Calculated properties

Y atom inserted into amorphous TaC, relaxed from the largest voids, mean over sites by RPBE on r2SCAN geometries (remark: the same calculation in r2SCAN missed its lab check; a learned potential made the glass; an estimate, as the glass settled further at some sites; the glass settled further at some sites; other atoms move most in some hops; single hops understate the barrier to diffusion) → saddle-point energy of the lowest-barrier hop relative to bulk Y 1.47 eV
SnSSe (S/Sn/Se, bottom to top) atop monolayer SnSe2, AbC BaC stacking, sites lettered from the bottom, anions in capitals, strained to a common lattice by DFT-LDA (remark: not checked against measurements) → valence band maximum with respect to the top-surface vacuum level -5.912 eV, conduction band minimum relative to the top vacuum level -5.427 eV
clean monoclinic ZrO2(-111), ordered monolayer of the amine C10H6F17N (R-NH2 → RNH2*, R = 1H,1H,2H,2H-perfluorodecyl), 2.25 molecules per nm², 1 per cell by rev-vdW-DF2 (remark: this kind of calculation missed its lab check; such tilts were far too large) → tail-group tilt (from surface normal) 57 degrees
alpha-quartz SiO2 (P3221), B on Si's site next to interstitial Na, charge +1, spin 1/2, about C1 symmetry, nucleus: O with 1 B at 1.36 Å and 1 Si at 1.61 Å, 2.8 Å from the atom with the most spin by PBEsol on HSE06 geometries (remark: not fully relaxed) → a_iso(¹⁷O) -2.23 MHz, axial component of the ¹⁷O hyperfine tensor, (A∥ − A_iso)/2 -6.16 MHz, electric quadrupole interaction constant eQV_zz/h of O-17 -5.81 MHz, site spin magnetisation (Voronoi-cell integration) 0.036 electrons
bixbyite (Ia-3) Y2O3 with a hydroxylated (111) face carrying bridging OH at an areal density of 3.1 nm⁻², surface O atom (bonded to 3 Y, and to Hf of the adsorbate; 0.6 Å below the adsorbate-free surface's top heavy atom; one of 3 alike) beside reacted HfCl4 (split into Cl3Hf (on O and Y) and Cl (on Y)), coverage 0.52 per nm² by r2SCAN+rVV10 (remark: other products may be lower) → shortest O–Y bond 2.29 Å, longest O–Y bond length 2.55 Å, d(O–Hf_ads) 2.06 Å
Co/Si-terminated CoSi2(110) with adsorbed CH2 by rev-vdW-DF2 (remark: this method missed its lab check) → formation energy ΔE_f with respect to gaseous CH4 and H2 0.38 eV
N2H4 on the (211) surface of rhodium precovered with 5.6 chlorine atoms per nm², 1.07 nm² cell by optB88-vdW//rev-vdW-DF2 (remark: the same calculation in rev-vdW-DF2 missed its lab check on clean surfaces) → E_ads (negative if bound) -1.92 eV, ΔΔE_ads vs. clean surface (positive = weaker binding) -0.17 eV
gaseous GeH3Br, name: bromogermane by binary-encounter-Bethe (BEB) theory on G0W0 levels//ωB97X-D3(BJ) (remark: this method missed its lab check) → peak electron-impact TICS 9.15 Å²
ordered Hf0.5Zr0.5O2 (Pc, No. 7), C–C defect pair (CO–CO), polar orthorhombic phase, Hf and Zr in alternate (001) planes, charge +4, at a 4-fold site of O, C1 symmetry, local vibrational mode: the 3rd highest of 4 by RPBE at r2SCAN's lattice (remark: its lab check passed, but had no case like this; the structure may be metastable in r2SCAN) → harmonic wavenumber ν̃ 918 cm⁻¹
dissociation of adsorbed SiHCl3 into adsorbed SiCl3 and H on the Ta-covered, Si-terminated TaSi2(10-12) surface (17.7 Ta nm⁻²), 1.53 nm² cell by harmonic transition-state theory on optB88-vdW//rev-vdW-DF2 (remark: the same calculation in rev-vdW-DF2 missed its lab check on clean surfaces' barriers; an adsorbed state may be short-lived; it may split as it lands; the layer has a lower arrangement that the search missed; the surface itself rearranges; the path may rise further; only an estimate, as no saddle converged; may be too fast, as any rise to the separated fragments isn't counted) → log10 of the rate constant of the forward reaction in s⁻¹ at 200 °C 8.9, log10 of the rate constant of the forward reaction in s⁻¹ at 300 °C 9.4, log10 of the rate constant of the forward reaction in s⁻¹ at 400 °C 9.9
exchange reaction ZrH2Cl2(g) + SiH4(g) → ZrH3Cl(g) + SiH3Cl(g) by PBE0-D3(BJ)//ωB97X-D3(BJ) (remark: not checked against measurements) → reaction enthalpy ΔH_r (298 K) 133.3 kJ mol⁻¹
hydroxylated β-Ga2O3(010) surface with 5.8 terminal and 5.8 bridging OH groups per nm², C atom (in CH2Ga; bonded to 2 H and Ga, and to Ga of the surface) of the adsorbed product of the step O-GaMe2* → O-Ga(CH2)* + CH4 (earlier: GaMe3 binds at O-H and loses Me as CH4), coverage 0.73 per nm² by r2SCAN ΔSCF on r2SCAN+rVV10 geometries (remark: its lab check passed, but had no case like this; the product may have lower forms) → binding energy E_b of the carbon 1s level with respect to the vacuum level of the surface without adsorbates (calibrated to one measured line) 288.21 eV